DFT results

Be₄Se₃S in No. 215
functional: DFT-HSE06
remark: doubtful: it includes the strain energy of another functional's geometry
mixing enthalpy with respect to F4̄3m BeSe and F4̄3m BeS: 11.68 meV per atom